Compound, Symmetry, Functional, Result
ordered Mg₀.₂₅Cd₀.₁₂₅Zn₀.₆₂₅S, "R3m, #160", DFT-PBE, unit-cell parameter a 3.932 Å; c-axis lattice parameter 77.41 Å; ρ_calc 3.578 g/cc; nearest-neighbor distance averaged over all atoms 2.384 Å
B₂CS, "P3m1, #156", DFT-PBE, hole effective mass (harmonic mean over directions) 0.544 m_e